Calculated properties

Crystal  Symmetry  Theory  Result
monoclinic ThS2Cl2  C2/m  r²SCAN+rVV10 shifted to the HSE06 gap  refractive index at long wavelengths 2.05; electronic permittivity 4.21; refractive index at 589 nm 2.12; birefringence at long wavelengths 0.136; birefringence at 589 nm 0.152; Abbe number 22
monoclinic Mg2PdF8  C2/m  r²SCAN shifted to the HSE06 gap  refractive index at long wavelengths 1.63; electronic permittivity 2.67; refractive index at 589 nm 1.67; birefringence at long wavelengths 0.076; birefringence at 589 nm 0.082; Abbe number 29
K3Cu3Th2S7  Cmcm  r²SCAN shifted to the HSE06 gap  refractive index at long wavelengths 2.31; electronic permittivity 5.35; refractive index at 589 nm 2.45; birefringence at long wavelengths 0.211; birefringence at 589 nm 0.273; onset of direct absorption at 1 per μm 2.89 eV
monoclinic TlPbVO5  C2/c  r²SCAN shifted to the HSE06 gap  refractive index at long wavelengths 2.22; electronic permittivity 4.91; refractive index at 589 nm 2.30; birefringence at long wavelengths 0.144; birefringence at 589 nm 0.180; Abbe number 18
NaB3H8  Pmn21  r²SCAN+rVV10 shifted to the HSE06 gap  refractive index at long wavelengths 1.67; electronic permittivity 2.78; refractive index at 589 nm 1.69; birefringence at long wavelengths 0.074; birefringence at 589 nm 0.080; Abbe number 47
orthorhombic K2Li14Pb3O14  Immm  r²SCAN shifted to the HSE06 gap  refractive index at long wavelengths 1.84; electronic permittivity 3.37; refractive index at 589 nm 1.89; birefringence at long wavelengths 0.033; birefringence at 589 nm 0.038; Abbe number 21
monoclinic Na3LiTh2Se6  C2/m  r²SCAN+rVV10 shifted to the HSE06 gap  refractive index at long wavelengths 2.36; electronic permittivity 5.55; refractive index at 589 nm 2.51; birefringence at long wavelengths 0.115; birefringence at 589 nm 0.149; Abbe number 11
monoclinic Tl(NH3)2F  C2/c  r²SCAN+rVV10 shifted to the HSE06 gap  refractive index at long wavelengths 1.76; electronic permittivity 3.11; refractive index at 589 nm 1.81; birefringence at long wavelengths 0.093; birefringence at 589 nm 0.109; Abbe number 23